r2SCAN+rVV10 predicts that ClF$_{3}$ adsorbed on hydroxylated monoclinic HfO$_{2}$(001) with 7.6 × 10¹⁴ bridging OH per cm² (coverage 0.95 per nm², reacted: split into F2Cl (on Hf and O) and F (on Hf), 1 Cl-F bond opened) (remark: not checked against measurements; other products may be lower) has a reactive adsorption energy relative to the gas-phase molecule (negative = exothermic) of -2.69 eV.
r2SCAN+rVV10 gives CH3COOH adsorbed on clean ZrN(100) (coverage 0.73 per nm², reacted: split into C2H3O2 (on Zr) and H (on Zr), 1 O-H bond opened) (remark: this method missed its lab check; other products may be lower) a reactive adsorption energy relative to the gas-phase molecule (negative = exothermic) of -3.53 eV.
HSE06-D3//r2SCAN+rVV10 predicts that SiMeCl3 adsorbed on bare monoclinic ZrO2(-111) (coverage 0.75 per nm², reacted: split into SiCH3Cl2 (on O and Zr) and Cl (on Zr), 1 Si-Cl bond opened) (remark: not checked against measurements; other products may be lower) has a reactive adsorption energy relative to the gas-phase molecule (negative = exothermic) of -3.16 eV.
r2SCAN+rVV10 predicts that aniline adsorbed on α-cristobalite SiO2(101) with 4.9 OCH3 per nm² (coverage 0.61 per nm², reacted: split into C7H9N (with CH3 from the surface, unbound) and H (on O), 1 N-H bond opened) (remark: not checked against measurements; other products may be lower) has a reactive adsorption energy relative to the gas-phase molecule (negative = exothermic) of -1.03 eV.
ωB97M-V//r2SCAN+rVV10 predicts that SiH$_{2}$Cl$_{2}$ adsorbed on GaN(10$\bar{1}$0) carrying a single OH on every top-layer Ga and a single H on every top-layer N (coverage 1.01 per nm², reacted: split into SiOH3Cl (with OH from the surface, unbound) and Cl (on Ga), 1 Si-Cl bond opened) (remark: not checked against measurements; other products may be lower) has a reactive adsorption energy relative to the gas-phase molecule (negative = exothermic) of -1.51 eV.
r2SCAN+rVV10 gives W(CO)6 adsorbed on bare Ni(111) (coverage 1.20 per nm², reacted: split into WC4O4 (on Ni) and 2 × CO (on Ni), 2 W-C bonds opened and 2 W-O bonds formed) (remark: this method missed its lab check; other products may be lower) a reactive adsorption energy relative to the gas-phase molecule (negative = exothermic) of -3.13 eV.
rev-vdW-DF2 predicts that SiMe4 adsorbed on bare TiN(111), ending in Ti (coverage 1.08 per nm², reacted: split into SiC4H7 (on Ti) and 5 × H (on Ti), 5 C-H bonds opened) (remark: the same calculation in r2SCAN+rVV10 missed its lab check; other products may be lower) has a reactive adsorption energy relative to the gas-phase molecule (negative = exothermic) of -5.30 eV.
vdW-DF2 gives GaMe3 adsorbed on Pt(111), with a quarter layer of O in fcc hollows (2×2) (coverage 0.94 per nm², reacted: split into GaCH3 (on O and Pt), CH3 (on O) and CH3 (on Pt), 2 Ga-C bonds opened) (remark: not checked against measurements; other products may be lower) a reactive adsorption energy relative to the gas-phase molecule (negative = exothermic) of -2.81 eV.
RPBE-D3//r2SCAN+rVV10 gives MoCl$_{5}$ adsorbate on a hydroxylated In$_{2}$O$_{3}$(111) surface (bixbyite structure) with a bridging OH coverage of 3.4 per nm² (coverage 0.56 per nm², reacted: split into MoOCl4 (with O from the surface, on In and O) and Cl (on In), 1 Mo-Cl bond opened) (remark: not checked against measurements; other products may be lower) a reactive adsorption energy relative to the gas-phase molecule (negative = exothermic) of -3.61 eV.
HSE06-D3//r2SCAN+rVV10 gives NO/Cl/Si$_{0.5}$Ge$_{0.5}$(100)-(2×1) with 1 ML Cl, i.e. one Cl per surface dimer atom (coverage 0.82 per nm², reacted: its N on 1 Ge and 1 Si, its O on 1 Si, inserted into a surface bond, and in the surface 2 Ge-Si bonds opened) (remark: not checked against measurements; one random arrangement of the alloy; other products may be lower) a reactive adsorption energy relative to the gas-phase molecule (negative = exothermic) of -0.80 eV.
HSE06-D3//r2SCAN+rVV10 predicts that InMe3 adsorbed on Ge(100)-(2×1), with one SH and one H on each dimer, and every SH on the same side of the row (coverage 0.78 per nm², reacted: split into InC2H7S (with SH from the surface, on S) and CH3 (on Ge), 1 In-C bond opened) (remark: not checked against measurements; other products may be lower) has a reactive adsorption energy relative to the gas-phase molecule (negative = exothermic) of -1.38 eV.
rev-vdW-DF2//r2SCAN+rVV10 predicts that SiMe4 adsorbed on fluorinated rutile SnO2(110), with 4.7 terminal F and 4.7 bridging F per nm² (coverage 0.78 per nm², reacted: split into SiC2H6 (on F) and C2H6 (unbound), 2 Si-C bonds opened and 1 C-C bond formed) (remark: not checked against measurements; electrons probably enter the slab's conduction band, so it's sensitive to the cell and method; depends on the slab's thickness; other products may be lower) has a reactive adsorption energy relative to the gas-phase molecule (negative = exothermic) of -3.06 eV.
rev-vdW-DF2 gives GaMe3 adsorbed on bare Re(0001) (coverage 0.95 per nm², reacted: split into GaCH3 (on Re) and 2 × CH3 (on Re), 2 Ga-C bonds opened) (remark: the same calculation in r2SCAN+rVV10 missed its lab check; other products may be lower) a reactive adsorption energy relative to the gas-phase molecule (negative = exothermic) of -3.23 eV.
r2SCAN+rVV10 gives atomic N adsorbed on AlN(0001) where three quarters of the top Al atoms bear OH and one quarter bear H$_{2}$O (coverage 1.00 per nm², reacted: NH (with H from the surface, on O)) (remark: not checked against measurements; the slab has an unscreened polarization field; the surface is metastable, as it has a lower form; other products may be lower) a reactive adsorption energy relative to the gas-phase molecule (negative = exothermic) of -1.80 eV.
r2SCAN+rVV10 gives DEZ on clean IrO$_{2}$(110) (coverage 0.83 per nm², reacted: split into ZnC2H5 (on Ir and O) and C2H5 (on Ir), 1 Zn-C bond opened) (remark: this method missed its lab check; the thin slab distorts; other products may be lower) a reactive adsorption energy relative to the gas-phase molecule (negative = exothermic) of -4.28 eV.
ωB97M-V//r2SCAN+rVV10 predicts that ZrCl$_{4}$ on unpassivated amorphous Al$_{2}$O$_{3}$ (coverage 0.90 per nm², reacted: split into ZrCl3 (on Al and O) and Cl (on Al), 1 Zr-Cl bond opened) (remark: not checked against measurements; one small patch, and a learned potential made the glass; other products may be lower) has a reactive adsorption energy relative to the gas-phase molecule (negative = exothermic) of -3.30 eV.